Computed values

Within LC-ωPBE, a silicon dangling bond back-bonded to three oxygen atoms near the interface of SiO2 with Si0.75Ge0.25(001) coherently strained to Si (3.6 Å into the amorphous SiO2 from interface 2, total charge 0, reaction: Si• + NH3 → Si-NH2 + H) (remark: one path at one site in one model; the bonds that change differ from those named; more than one step, with one saddle converged; not checked against measurements) is found to have a ΔE_TS vs. DB⁰ + NH3(g) of 0.28 eV.

A Si dangling bond (backed by two Si and one Ge, a centre of the Pb family) near the interface of SiO2 on Si0.5Ge0.5(001) strained to Si (0.9 Å into the Si0.5Ge0.5 from interface 1, total charge 0, reaction: Si• + NH3 → Si-NH2 + H) was studied in HSE06 (remark: one path at one site in one model; the bonds that change differ from those named; the released atom ends up bonded, not free; may include a change elsewhere in the stack; not checked against measurements), where its ΔE_TS vs. DB⁰ + NH3(g) equals 0.82 eV.